Calculated properties

crystal; space group; theory; result
Ac2CoNiO6; Fm-3m; r2SCAN; "largest atomic moment 1.43 μB; magnetisation 0.30 T; lead of parallel spins over the best other order 38.7 meV per magnetic atom"
NiSr; P63/mmc; r2SCAN; "largest atomic moment 0.45 μB; magnetisation 0.03 T; size of the spin polarisation at Fermi level 29 %; lead of parallel spins over the best other order 15 meV per magnetic atom"